r2SCAN+rVV10 gives C8H7N3O3S (P-1) a density of states effective mass for electrons of 8.3 mₑ, a 300 K effective density of conduction-band states N_C of 6e+20 cm⁻³, an energy of the next conduction band above the lowest one of 0.02 eV, a hole effective mass m_h* of 39 mₑ, a density-of-states mass m_d* for holes of 23 mₑ and a N_v at 300 K of 2.7e+21 cm⁻³. r2SCAN+rVV10 shifted to the HSE06 gap gives Re2Sb4O13 (P-1) a RI at 589 nm (vibration direction 14° from a) of 2.18, a principal refractive index at 589 nm (11° from b) of 2.20 and a refractive index at 589 nm nearly normal to the ab plane of 2.23. r2SCAN+rVV10 predicts that ordered Zr0.5Ti0.5Bi2 (I422) has a lightness in the CIE L*a*b* color space of 81, a redness (a*) of 0.00, a CIELAB b* of -1 and a chroma C* of 1. r2SCAN meta-GGA gives SrGa12O19 (P63/mmc) an in-plane (ab) electron effective mass of 0.28 mₑ and an electron effective mass along [001] of 0.31 mₑ. r2SCAN+rVV10 predicts that Eu2SiSe4 (P21/m) has a magnetisation μ_0M of 0.88 T. r2SCAN meta-GGA predicts that Sr3CaIr2O9 (P21/c) has a total DOS at the Fermi energy calculated with SOC of 0.21 per eV per atom. r2SCAN meta-GGA predicts that In9Mg2Sr (P4/mmm) has an ε_2 at 3 eV excluding the intraband (Drude) term of 6.7 and an ε_2 at 5 eV excluding the intraband (Drude) term of 1.7. r2SCAN+rVV10 predicts that C12H8Cl2N4Pd (P21/c) has an average volume per atom of 12.6 Å3/atom.